rev-vdW-DF2 run on *CH2C(O)O + *O → *CHC(O)O + *OH on Ir(100) finished: C-H distance in the transition state (breaking bond) = 1.51 Å, H-O distance in the transition state (forming bond) = 1.17 Å, magnitude of the transition state's imaginary frequency (rigid slab) = 1296 cm-1, net Bader charge on the adsorbate in the transition state = -1.38 e, zero-point correction to the forward barrier = -0.16 eV